First-principles data

[LC-ωPBE-D3(BJ)/SMD//B3LYP-D4] cleavage of the Ge–Si bond by aqueous OH⁻ in the Ge(SiH3)F2-SiH3 cluster model of SiGe, 3 extra explicit H2O, [etchant] = 1 M, associative pathway (remark: this method missed its lab check; the change with temperature is unreliable; ωB97M-V's barriers for Ge and SiGe are far above those from measured etch rates): log10 of the Eyring rate constant per bond (s⁻¹) at 80 °C and 1 M etchant = -5.5